Computed values

* UCdBa2S5 [Cmc2_1, No. 36]: r2SCAN+rVV10 d_NN(Cd–S) 2.44 Å, d_NN(U–S) 2.64 Å, d_NN(Ba–S) 3.08 Å
* Cs4OF2 [Pbam]: r2SCAN+rVV10 d_NN(Cs–O) 2.78 Å, d_NN(Cs–F) 2.98 Å
* CsAgSrBr4 [P21/m]: r2SCAN+rVV10 d_NN(Ag–Br) 2.60 Å, d_NN(Sr–Br) 3.03 Å, d_NN(Cs–Br) 3.42 Å
* Tl4PoO [P21/m]: r2SCAN+rVV10 d_NN(Tl–O) 2.29 Å, d_NN(Tl–Po) 3.22 Å
* Cu2NaK2Br6 [C2/m, No. 12]: r2SCAN+rVV10 d_NN(Cu–Br) 2.31 Å, d_NN(Na–Br) 2.89 Å, d_NN(K–Br) 3.25 Å
* CoRh2Ir [I-4m2]: r2SCAN d_NN(Co–Ir) 2.65 Å, d_NN(Co–Rh) 2.65 Å, Rh–Rh nearest-neighbor distance 2.65 Å
* ZnCs2O2 [P2_1/c, No. 14]: r2SCAN d_NN(Zn–O) 1.84 Å, d_NN(Cs–O) 2.88 Å
* FeCa2LiN2 [P4_2/mnm, No. 136]: r2SCAN d_NN(Fe–N) 1.82 Å, d_NN(Li–N) 1.94 Å, d_NN(Ca–N) 2.51 Å
* C3Se2Cl4 [P2_1/m, No. 11]: r2SCAN+rVV10 C–C nearest-neighbor distance 1.39 Å, d_NN(C–Cl) 1.68 Å, d_NN(C–Se) 1.86 Å, d_NN(Se–Cl) 3.07 Å
* Cu2Pd2Sr3Ge4 [Immm, No. 71]: r2SCAN d_NN(Cu–Ge) 2.43 Å, d_NN(Pd–Ge) 2.52 Å, d_NN(Sr–Ge) 3.24 Å, d_NN(Sr–Cu) 3.27 Å
* Fe3GeC [Cmcm, No. 63]: r2SCAN d_NN(Fe–C) 1.90 Å, d_NN(Fe–Ge) 2.46 Å
* Ga2MgBa6 [Immm, No. 71]: r2SCAN Ga–Ga nearest-neighbor distance 2.50 Å, d_NN(Ba–Ga) 3.39 Å, d_NN(Ba–Mg) 3.74 Å
* FeIr2Zn [P4/mmm]: r2SCAN d_NN(Fe–Ir) 2.58 Å, d_NN(Ir–Zn) 2.61 Å
* Sn2Pd2Ca [P4/nmm, No. 129]: r2SCAN d_NN(Pd–Sn) 2.61 Å, d_NN(Ca–Sn) 3.44 Å
* Cs2AgHgCl6 [I4/mmm]: r2SCAN+rVV10 d_NN(Hg–Cl) 2.41 Å, d_NN(Ag–Cl) 2.46 Å, d_NN(Cs–Cl) 3.72 Å
* Sr4Ir2Ga3 [C2/m]: r2SCAN d_NN(Ir–Ga) 2.53 Å, d_NN(Sr–Ir) 3.02 Å